Simulation summary

Within PET-OMAD-S (machine-learned potential), SnSi$_{2}$Ge$_{3}$ (space group P3m1, No. 156) is found to have a bulk elastic modulus of 64 GPa.
Within PET-OMAD-S (machine-learned potential), Na$_{6}$AsPSe$_{8}$ (space group P-4, No. 81) is found to have a bulk elastic modulus of 21 GPa.
Within PBE, K5Sr2P3 (space group I4/mmm) is found to have a bulk elastic modulus of 20 GPa.
Within PBEsol, ordered ZnSe$_{0.5}$Te$_{0.5}$ (space group Pmn2$_{1}$, No. 31) is found to have a bulk elastic modulus of 56 GPa.
Ga$_{5}$N$_{2}$SbAs$_{2}$ (space group P1, No. 1) was studied in MACE-MPA-0 (machine-learned potential), where its bulk elastic modulus equals 60 GPa.
Cd2SSe (space group Pmn21) was studied in r²SCAN, where its bulk elastic modulus equals 56 GPa.
Within PET-OMat-S (machine-learned potential), IrPtRh$_{4}$Co$_{6}$ (space group P1, No. 1) is found to have a bulk elastic modulus of 157 GPa.
Y$_{4}$Ti$_{3}$NiO$_{12}$ (space group P-1, No. 2) was studied in SevenNet-0 (machine-learned potential) (remark: not the ground state), where its bulk elastic modulus equals 164 GPa.
Within MACE-MPA-0 (machine-learned potential), MgSiO$_{3}$ (space group C2/m, No. 12) is found to have a bulk elastic modulus of 124 GPa. Experiment gives MgSiO3 (perovskite, Pnma) a bulk modulus of 260 GPa (isothermal, approximate value).
In$_{2}$AlPAs$_{2}$ (space group Cm, No. 8) was studied in PBE, where its bulk elastic modulus equals 58 GPa.
Y$_{4}$P$_{3}$N (space group Pm-3m, No. 221) was studied in PET-OMat-S (machine-learned potential), where its bulk elastic modulus equals 90 GPa.
Cu$_{3}$Ni$_{3}$Se$_{5}$S (space group P3m1, No. 156) was studied in SevenNet-l3i5 (machine-learned potential), where its bulk elastic modulus equals 74 GPa.